Within HSE06@PBE, a sheet of WSSe (remark: doubtful) is found to have a valence band maximum below the vacuum level of 5.97 eV. Within MS2, a sheet of ScSbSe2Te (remark: doubtful) is found to have a valence band maximum below the vacuum level of 4.72 eV. Within LDA, a sheet of GeSe is found to have a valence band maximum below the vacuum level of 5.01 eV. Within HSE06, a sheet of ordered W0.5Mo0.5O3 (remark: doubtful) is found to have a valence band maximum below the vacuum level of 9.93 eV. A sheet of ordered Hf0.5Zr0.5Se2 (uniaxial strain of +3% parallel to the shortest primitive vector) was studied in LDA, where its valence band maximum below the vacuum level equals 5.62 eV. A sheet of SnO (uniaxially strained in-plane by +1%, normal to a shortest lattice vector) was studied in HSE06@PBE, where its valence band maximum below the vacuum level equals 6.01 eV. Within PBE, a sheet of AuInSe2 is found to have a valence band maximum below the vacuum level of 4.53 eV. Within r²SCAN, a sheet of In3Al2GaSe6 (uniaxial strain of +2.25% parallel to the shortest primitive vector) (remark: doubtful) is found to have a valence band maximum below the vacuum level of 6.42 eV. A sheet of ordered Mo0.25W0.75S0.5Se1.5 (biaxial strain ε∥ = +2%) was studied in PBEsol (remark: doubtful), where its valence band maximum below the vacuum level equals 5.55 eV. Within PBEsol, a sheet of TiSe2 (on the lattice of SnSe2) is found to have a valence band maximum below the vacuum level of 5.66 eV. Within PBE, a sheet of AgPb4O4Cl (biaxial strain ε∥ = +0.5%) is found to have a valence band maximum below the vacuum level of 5.66 eV. A sheet of Bi2InSb3S9 was studied in PBEsol (remark: doubtful), where its valence band maximum below the vacuum level equals 5.78 eV.